{"compound": "FrAcF₄", "space_group": "No. 123", "method": "r2SCAN", "shear modulus [GPa]": 22.9, "Young's modulus E [GPa]": 59.6, "ν": 0.30, "theoretical density [g cm⁻³]": 6.70, "B [GPa]": 50.1, "universal anisotropic index": 0.45}
{"compound": "Ba2MgZn4In3", "space_group": "P-4m2", "method": "r2SCAN", "occupation n_5p per In atom": 3.3, "band center ε_5p − E_F of occupied In states [eV]": -1.92}